Relaxed structures from a DFT study of B on Si's site next to S on Si's site in Si (Fd-3m)

They can include metastable forms and reference structures, such as a clean host or a free molecule. Learned potentials proposed many of the starting structures, and made any amorphous part.

A periodic cell (BSSi214, charge +1), relaxed in HSE06:
216
Lattice="16.3327 0 0 0 0 16.3327 0 -16.3327 0" pbc="T T T"
Si 0.678 -15.651 0.678
Si 6.113 -15.657 0.673
Si 11.564 -15.65 0.688
Si 3.399 -12.936 0.676
Si 8.844 -12.931 0.683
Si 14.29 -12.925 0.688
Si 0.68 -10.212 0.676
Si 6.125 -10.211 0.677
Si 11.57 -10.205 0.683
Si 3.405 -7.491 0.67
Si 8.85 -7.486 0.677
Si 14.296 -7.474 0.673
Si 0.681 -4.763 0.674
Si 6.131 -4.766 0.67
Si 11.576 -4.76 0.676
Si 3.402 -2.042 0.674
Si 8.851 -2.041 0.676
Si 14.29 -2.038 0.678
Si 4.759 -14.294 2.041
Si 10.205 -14.29 2.049
Si 15.652 -14.292 2.043
Si 2.039 -11.581 2.044
Si 7.485 -11.57 2.042
Si 12.929 -11.566 2.049
Si 4.764 -8.851 2.036
Si 10.209 -8.846 2.042
Si 15.651 -8.849 2.039
Si 2.043 -6.132 2.028
Si 7.491 -6.125 2.036
Si 12.933 -6.12 2.041
Si 4.771 -3.403 2.028
Si 10.221 -3.399 2.044
Si 15.652 -3.403 2.035
Si 2.042 -0.68 2.035
Si 7.488 -0.679 2.039
Si 12.931 -0.68 2.043
Si 3.398 -15.658 3.404
Si 8.854 -15.657 3.414
Si 14.288 -15.649 3.402
Si 0.679 -12.946 3.418
Si 6.126 -12.936 3.401
Si 11.571 -12.931 3.41
Si 3.405 -10.218 3.396
Si 8.85 -10.211 3.402
Si 14.296 -10.214 3.414
Si 0.688 -7.49 3.397
Si 6.132 -7.493 3.395
Si 11.575 -7.487 3.401
Si 3.418 -4.778 3.38
Si 8.857 -4.766 3.396
Si 14.297 -4.759 3.404
Si 0.683 -2.043 3.393
Si 6.13 -2.048 3.397
Si 11.585 -2.039 3.418
Si 2.055 -3.415 4.73
Si 2.042 -14.315 4.788
Si 7.486 -14.294 4.768
Si 12.933 -14.294 4.773
Si 4.764 -11.578 4.762
Si 10.209 -11.569 4.768
Si 15.651 -11.589 4.783
Si 2.043 -8.859 4.756
Si 7.491 -8.851 4.763
Si 12.933 -8.846 4.768
Si 4.773 -6.133 4.754
Si 10.217 -6.125 4.762
Si 15.65 -6.13 4.758
Si 7.499 -3.403 4.756
Si 12.954 -3.403 4.788
Si 4.769 -0.679 4.758
Si 10.229 -0.679 4.783
Si 15.654 -0.683 4.754
Si 6.123 -15.658 6.129
Si 3.398 -12.934 6.128
Si 8.851 -12.936 6.128
Si 0.681 -10.214 6.124
Si 6.131 -10.218 6.122
Si 11.575 -10.212 6.128
Si 3.418 -7.508 6.109
Si 8.857 -7.491 6.122
Si 14.297 -7.483 6.129
Si 0.726 -4.788 6.1
Si 6.147 -4.778 6.109
Si 11.574 -4.759 6.128
Si 3.427 -2.086 6.1
Si 8.853 -2.042 6.124
Si 0.649 -15.674 6.157
Si 11.602 -15.657 6.156
Si 14.297 -12.962 6.156
Si 14.314 -2.01 6.157
Si 4.738 -14.315 7.485
Si 10.216 -14.295 7.491
Si 2.04 -11.571 7.487
Si 7.483 -11.581 7.488
Si 12.934 -11.576 7.491
Si 4.771 -8.86 7.484
Si 15.652 -8.853 7.485
Si 10.221 -8.844 7.488
Si 2.055 -6.158 7.472
Si 7.499 -6.132 7.484
Si 12.954 -6.099 7.485
Si 4.797 -3.415 7.472
Si 10.211 -3.4 7.487
Si 15.696 -3.433 7.455
Si 2.072 -0.724 7.455
Si 7.492 -0.68 7.485
Si 15.638 -14.331 7.557
Si 12.97 -0.666 7.557
Si 8.849 -15.651 8.849
Si 0.678 -12.928 8.849
Si 6.109 -12.946 8.848
Si 3.402 -10.214 8.846
Si 8.851 -10.212 8.847
Si 14.29 -10.209 8.849
Si 0.683 -7.495 8.844
Si 6.13 -7.49 8.839
Si 11.585 -7.469 8.848
Si 3.427 -4.788 8.801
Si 8.853 -4.763 8.846
S 0.746 -2.107 8.78
Si 6.134 -2.043 8.844
Si 11.567 -2.038 8.849
Si 3.37 -15.674 8.878
Si 11.578 -12.938 8.851
Si 14.314 -4.731 8.878
Si 14.373 -15.734 9.003
Si 1.969 -14.331 10.222
Si 7.484 -14.292 10.207
Si 12.933 -14.294 10.233
Si 4.744 -11.589 10.209
Si 10.213 -11.573 10.212
Si 15.647 -11.57 10.213
Si 2.042 -8.853 10.207
Si 7.488 -8.849 10.209
Si 12.931 -8.844 10.207
Si 4.769 -6.13 10.209
Si 10.229 -6.105 10.209
Si 15.654 -6.134 10.205
Si 2.072 -3.433 10.163
Si 7.492 -3.403 10.207
Si 12.97 -3.33 10.222
Si 4.773 -0.683 10.205
Si 10.209 -0.675 10.213
B 15.358 -0.386 10.502
Si 0.524 -15.734 11.486
Si 0.649 -4.731 11.546
Si 3.37 -2.01 11.546
Si 14.373 -1.884 11.486
Si 6.125 -15.649 11.572
Si 11.555 -15.639 11.582
Si 3.371 -12.962 11.563
Si 8.839 -12.925 11.57
Si 14.278 -12.916 11.582
Si 0.678 -10.209 11.569
Si 6.113 -10.214 11.564
Si 11.564 -10.2 11.57
Si 3.398 -7.484 11.563
Si 8.854 -7.474 11.564
Si 14.288 -7.485 11.572
Si 6.123 -4.759 11.563
Si 11.602 -4.732 11.563
Si 8.849 -2.038 11.569
Si 4.753 -14.294 12.927
Si 10.194 -14.281 12.939
Si 15.627 -14.293 12.927
Si 2.036 -11.576 12.926
Si 7.478 -11.566 12.93
Si 12.921 -11.554 12.939
Si 4.759 -8.846 12.926
Si 10.205 -8.838 12.93
Si 15.652 -8.845 12.929
Si 2.042 -6.099 12.906
Si 7.486 -6.12 12.926
Si 12.933 -6.114 12.927
Si 4.738 -3.403 12.906
Si 10.216 -3.397 12.926
Si 15.638 -3.33 12.889
Si 1.969 -0.666 12.89
Si 7.484 -0.68 12.929
Si 12.933 -0.655 12.927
Si 3.371 -15.657 14.258
Si 8.839 -15.65 14.296
Si 14.278 -15.639 14.305
Si 0.676 -12.938 14.282
Si 6.117 -12.931 14.289
Si 11.563 -12.924 14.296
Si 3.399 -10.212 14.284
Si 8.844 -10.205 14.289
Si 14.29 -10.2 14.296
Si 0.679 -7.469 14.274
Si 6.126 -7.487 14.284
Si 11.571 -7.478 14.289
Si 3.399 -4.759 14.286
Si 8.851 -4.76 14.284
Si 14.297 -4.732 14.258
Si 0.678 -2.038 14.292
Si 6.109 -2.039 14.274
Si 11.577 -2.037 14.282
Si 2.036 -14.295 15.644
Si 15.647 -11.573 15.647
Si 2.039 -8.844 15.639
Si 4.765 -6.125 15.643
Si 15.65 -6.105 15.631
Si 2.04 -3.4 15.649
Si 7.483 -3.399 15.639
Si 12.934 -3.397 15.644
Si 4.744 -0.679 15.631
Si 10.213 -0.675 15.647
Si 7.478 -14.29 15.655
Si 12.921 -14.281 15.666
Si 4.759 -11.569 15.651
Si 10.204 -11.564 15.656
Si 7.485 -8.846 15.651
Si 12.929 -8.838 15.655
Si 10.209 -6.12 15.651
Si 15.647 -0.675 15.651
